- low-density a-InGaZnO4 model with ρ = 5.24 g·cm⁻³, O atom (bonded to 3 In at 2.07 to 2.12 Å), quenched, defect-free, sample ID 1: r²SCAN (remark: such values missed their lab check; a learned potential made the glass) quadrupole coupling C_Q of ¹⁷O 4.71 MHz, field-gradient asymmetry η 0.55